Calculated properties

When an Ag<sub>Zn</sub> center in ordered Hg<sub>0.5</sub>Zn<sub>0.5</sub>Se [P-4m2] (substituted fraction x = 1/8) is calculated with DFT-r2SCAN, the substitution energy is 1.9 eV.
We ran DFT-PBEsol on a Br<sub>S</sub> center in B3 BeS (Br doping level: 3.7%) (remark: doubtful) and found that its M<sub>tot</sub> per cell is 0.228 μB and its maximum site-projected spin moment is 0.004 μB.
When a (100)-oriented surface of La<sub>5</sub>Ir<sub>2</sub>Zn<sub>5</sub> intermetallic [C2/m] (film thickness 11.5 Å) is calculated with r²SCAN+D3(BJ)-ATM, the workfunction is 2.6 eV.
We ran DFT-HSE06 on CaMgHg2As2 [P1] and found that its volume is 25 Å³ per atom.
When Ti<sub>2</sub>HfIr<sub>2</sub>CoAlGa [I2<sub>1</sub>2<sub>1</sub>2<sub>1</sub>] is calculated with DFT-PBEsol, the formation energy per atom is -0.6 eV/atom.
When Cu<sub>2</sub>TeCl<sub>6</sub> [R-3] is calculated with HSE06+D3, the computed band-gap energy is 2.9 eV.
When ScNb2B6 [P6/mmm] is calculated with DFT-PBEsol (remark: without LO-TO splitting), the highest-frequency Γ mode without LO–TO splitting is 832 1/cm.
We ran r²SCAN+D3(BJ) on a neutral V<sub>H</sub> center in Ca<sub>2</sub>AsH [Cmcm] (supercell of 32 atoms) and found that its M<sub>tot</sub> per cell is 1 μB and its maximum site-projected spin moment is 0.040 μB.
When an As<sub>N</sub> center in La<sub>5</sub>NO<sub>2</sub>S<sub>4</sub> [P-1] (substituted fraction x = 1/4) is calculated with DFT-r2SCAN, the computed width of the largest electronic gap close to E<sub>F</sub> is 1.403 eV and the computed energy separation between the highest filled and lowest empty states is 1.403 eV.
We ran DFT-HSE06 on the (010) surface of Ag2ZnF5 [Cmcm] (10.8 Å film) (remark: doubtful: it includes the strain energy of another functional's geometry) and found that its γ<sub>surf</sub> is 0.2 J m-2.
When La substituting for Y (9-fold site) in Y2I3 [C2/m] (1 in 12) is calculated with optB86b-vdW (remark: doubtful: it includes the strain energy of another functional's geometry), the substitution energy is 0.0 eV.
We ran r²SCAN+D3(BJ)+SOC on a Sb<sub>Se</sub> center (site 1 of 3) in Hg<sub>5</sub>ZnS<sub>3</sub>Se<sub>3</sub> [P3m1] (substituted fraction x = 1/9) (remark: doubtful: it includes the strain energy of another functional's geometry) and found that its substitution energy is 1.4 eV.
When Cd2SnGeP4 [I-4] is calculated with PET-MAD-S 1.6 (machine-learned potential), the formation energy per atom is -0.2 eV/atom.
We ran DFT-HSE06 on the (101) surface of Ti6CBi2 [I4/mmm] (14.5 Å film) and found that its workfunction is 4.0 eV.
When a Ga<sub>Pt</sub> center (next to 3 Cu and 9 Pt) in Pt<sub>6</sub>Pd<sub>2</sub>Cu intermetallic [P-6m2] (Ga doping level: 16.7%) is calculated with DFT-HSE06, the N(E) within ~0.4 eV of E<sub>F</sub> is 0.688 states/eV per atom.
When a neutral V<sub>O</sub> center in potassium niobium ruthenium oxide (K<sub>2</sub>NbRuO<sub>6</sub>) [Fm-3m] (supercell of 30 atoms) is calculated with r²SCAN+rVV10, the N(E) within ~0.4 eV of E<sub>F</sub> is 0.462 states/eV per atom.
We ran HISS on lithium niobate-type MgTiO<sub>3</sub> and found that its effective mass of electrons is 1.67 mₑ.
We ran rMS-RPBEl on an atomically thin sheet of niobium rhodium sulfide (Nb<sub>2</sub>RhS<sub>6</sub>) [C2/m] (2-layer) and found that its N(E) within ~0.2 eV of E<sub>F</sub> is 0.253 states/eV per atom.
When a neutral V<sub>W</sub> center in tungsten oxide (WO<sub>3</sub>) [P-42<sub>1</sub>m] (supercell of 32 atoms) is calculated with DFT-r2SCAN, the average outward displacement of the defect's nearest neighbors is -0.338 Å and the largest host-atom relaxation distance is 2.268 Å.
When a (010)-oriented surface of indium aluminum telluride (InAlTe<sub>3</sub>) [Cc] (film thickness 19.3 Å) is calculated with TASK, the computed lowest direct band-gap energy E<sub>dir</sub> is 1.846 eV.
When titanium ruthenium boride (Ti<sub>2</sub>RuB<sub>2</sub>) [P4/mbm] is calculated with DFT-r2SCAN, the cell length a is 5.845 Å and the cell length c is 3.185 Å.
We ran TASK on cobalt telluride (CoTe) [P4/nmm] and found that its N(E) within ~0.2 eV of E<sub>F</sub> is 0.913 states/eV per atom and its average band velocity magnitude at E<sub>F</sub> is 3.159 10⁵ m/s.
We ran DFT-r2SCAN on a Pd<sub>Al</sub> center in Ti<sub>5</sub>Al<sub>2</sub>C<sub>3</sub> MAX phase (substituted fraction x = 1/8) and found that its N(E) within ~0.4 eV of E<sub>F</sub> is 0.407 states/eV per atom.
We ran DFT-PBEsol on a neutral Si<sub>Zr</sub> center (13-fold site) in zirconium platinum silicide (Zr<sub>3</sub>Pt<sub>4</sub>Si<sub>4</sub>) [Immm] (33-atom cell, μ<sub>i</sub> = μ<sub>i</sub>(pure element)) and found that its ΔE<sub>f</sub> is 3.7 eV.